Computed values

[r2SCAN+D4] t-platinum dibismuthide: incompressibility = 52 GPa